Simulation summary

- MoTa2W3 (P-3m1): r²SCAN+SOC E_f -0.12 eV atom⁻¹
- SrAu2As2 (I4/mmm): PET-OMAD-S (machine-learned potential) bulk modulus B0 76 GPa
- FeAuF6 (R-3): r²SCANh highest spin moment of any atom 4.145 μ_B
- Ag2InBS4 (I-4), +1% biaxial strain parallel to (001): r2SCAN strain energy Es 0.810 meV atom⁻¹, average in-plane stress (σxx + σyy)/2 (tensile > 0) 0.636 GPa
- Sr2CoAuN (P4/mmm): r2SCAN volume 20.5 Å³/atom
- CaSnPb3S5 (Imm2): PET-MAD-S 1.6 (machine-learned potential) volume 25.8 Å³/atom
- Hf2GeS4Se2 (Cm), -1.5% uniaxial strain along [010], other dimensions held: r²SCAN+D3(BJ) (remark: doubtful: two programs disagree under rVV10) distance from sulfur to the furthest atom in its first coordination sphere 2.556 Å
- HfNb3C2N2 (P3m1): r2SCAN density of states within about 0.2 eV of the Fermi energy 0.391 states/eV per atom
- ScLiSe2 (R3m): HSE06 calculated band-gap energy 2.21 eV
- ordered LaP0.5Sb0.5 (P4/mmm): r2SCAN E_f -1.59 eV atom⁻¹
- YNbO4 (P2/c): r2SCAN electron effective mass m* 1.99 m₀
- PtIn2 (Fm-3m): HSE03+SOC (remark: without LO-TO splitting) maximum zone-center phonon frequency (no LO-TO splitting) 137 cm-1
- Heusler ScCu2In (Fm-3m), (001) plane strained biaxially by +2%, remaining dimensions unchanged: r2SCAN average nearest-neighbor distance 2.791 Å, minimum first-shell distance around In 2.791 Å, distance from indium to the furthest atom in its first coordination sphere 2.791 Å
- Sr2FeO2Cl2 (I4/mmm): SevenNet-l3i5 (machine-learned potential) G_Hill 26.04 GPa, E_VRH 66.78 GPa, elastic stiffness c11 120.6 GPa, elastic stiffness c12 65.72 GPa, elastic stiffness c13 26.31 GPa, elastic stiffness c33 49.64 GPa
- Zn4SSeTe2 (Cm), +3% [010] uniaxial strain: PET-OMat-S (machine-learned potential) strain energy Es 4.354 meV atom⁻¹, uniaxial stress σ (positive in tension) 1.812 GPa
- Pd2AuIn (P4/mmm): r2SCAN E_f -0.48 eV atom⁻¹